Calculated properties

DFT (PBEsol) run on copper dialuminide (I4/mcm), zirconium atoms randomly occupying aluminum lattice sites, 2.9 per 100 lattice sites, or 4% of the Al sites (remark: many defects may have changed form on relaxing) finished: shortest Zr–Zr distance = 3.62 angstrom, shortest Zr–Cu distance = 2.65 angstrom, shortest Zr–Al distance = 2.70 angstrom, shortest Cu–Cu distance = 2.38 angstrom, shortest Cu–Al distance = 2.36 angstrom, shortest Al–Al distance = 2.56 angstrom
DFT (PBEsol) run on copper (Fm-3m), zirconium atoms randomly occupying copper lattice sites, 2.9 per 100 lattice sites finished: shortest Zr–Zr distance = 2.82 angstrom, shortest Zr–Cu distance = 2.52 angstrom, shortest Cu–Cu distance = 2.41 angstrom